Zr$_{5}$TaC$_{6}$ [C2/m] by DFT-r2SCAN -> bulk modulus 248 GPa
NiSi$_{64}$ [R-3m], interstitial chlorine atom (Cl$_{i}$) by r²SCAN, against HSE06's band edges -> defect's donor level, below the conduction-band bottom 0.38 eV, defect's deepest level, from the nearer band edge 0.38 eV
TiTaSi [Fddd], (011) surface by DFT-r2SCAN -> surface energy 2.36 J/m²
Sr2Ga2O5 [Ima2] by r²SCAN+rVV10 (remark: or more) -> hole mass in the heaviest direction 50 mₑ